Simulation summary

r²SCAN+rVV10 predicts that a (112̄)-oriented surface of monoclinic Ca₅Ge₂N₆ (space group C2/c, monoclinic) has a VBM depth below vacuum of 3.6 eV. r²SCAN gives a (201)-oriented surface of tetragonal Nb₄O₅ (space group P4₂/nmc, tetragonal) a VBM depth below vacuum of 3.9 eV. r²SCAN predicts that the (110) surface of LaMoN3 (space group C2/c) has a VBM depth below vacuum of 4.9 eV. r²SCAN+rVV10 predicts that a (100)-oriented surface of tetragonal Ag₂SrSiS₄ (space group I4̄2m, tetragonal) has a VBM depth below vacuum of 5.3 eV. r²SCAN gives the (10-14) surface of calcite-type TiBO3 (space group R-3c) a VBM depth below vacuum of 4.1 eV. r²SCAN predicts that a (111̄)-oriented surface of monoclinic Na₂B₂Se₇ (space group C2/c, monoclinic) has a VBM depth below vacuum of 5.1 eV. r²SCAN+rVV10 gives a (130)-oriented surface of tetragonal ZnCa₄O₅ (space group I4, tetragonal) a VBM depth below vacuum of 4.2 eV. r²SCAN predicts that a (112̄)-oriented surface of monoclinic MoCa₃O₆ (space group P2₁/c, monoclinic) has a VBM depth below vacuum of 5.7 eV. r²SCAN+rVV10 predicts that a (111)-oriented surface of cubic ZrSc₃O₆ (space group Ia3̄, cubic) has a VBM depth below vacuum of 3.5 eV. r²SCAN predicts that a (110)-oriented surface of triclinic VHf₅Sr₂₄O₃₆ (space group P1̄, triclinic) has a VBM depth below vacuum of 2.2 eV. When CaF2 (Fm-3m) is measured, the ionisation energy is 11.96 eV (printed as work function, counted from valence band top). r²SCAN predicts that a (011)-oriented surface of PbCl2-type CaF₂ has a VBM depth below vacuum of 8.4 eV. r²SCAN+rVV10 predicts that the (021) surface of AgZn2F5 (space group Cmcm) has a VBM depth below vacuum of 6.3 eV.